Simulation summary

| Formula | Space group | System | Functional | Substitution energy E<sub>sub</sub> [eV] |
|---|---|---|---|---|
| trigonal Li<sub>2</sub>Nb<sub>2</sub>Se<sub>3</sub>S | P3m1 | substitutional Hf on the Nb site (next to 3 S and 3 Se), substituted fraction x = 1/8 | DFT-PBEsol | -0.73 |